Calculated properties

Within HSE06, AgZnAlSe3 (Cm) (Cm order with 71% unlike pairs) is found to have a theoretical VBM–CBM gap of 1.6 eV.
Within r2SCAN, orthorhombic ordered Sn₀.₅Ge₀.₅O₂ (Cmmm) is found to have a theoretical VBM–CBM gap of 1.8 eV.
Within vdW-DF, Hf2WS2Se4 (P3m1) (+1.2% uniaxial strain along [1-100]) is found to have a theoretical VBM–CBM gap of 0.0 eV.